Computed values

α-cristobalite SiO2(101) with 4.9 single Si-OH groups per nm², etch step (*NH)3SiF + HF(g) → (*NH)2SiF2 + *NH2 (HF breaking the Si-N back bond; NH in place of three of the site's O neighbours), 1.63 nm² cell by transition-state theory on ωB97M-V//r²SCAN+rVV10 with a CCSD(T) cluster correction (remark: r2SCAN+rVV10 missed its lab check on barriers) => log10 of the pseudo-first-order rate constant in s⁻¹ per free site, from the gas at 1 Torr and 25 °C -8.8, log10 of the pseudo-first-order rate constant in s⁻¹ per free site, from the gas at 1 Torr and 250 °C -4.1, log10 of the pseudo-first-order rate constant in s⁻¹ per free site, from the gas at 1 Torr and 600 °C -1.6, common logarithm of the elementary-step rate constant in s⁻¹ at 25 °C, referenced to the adsorbed state -8.5, common logarithm of the elementary-step rate constant in s⁻¹ at 250 °C, referenced to the adsorbed state 0.3, common logarithm of the elementary-step rate constant in s⁻¹ at 600 °C, referenced to the adsorbed state 4.9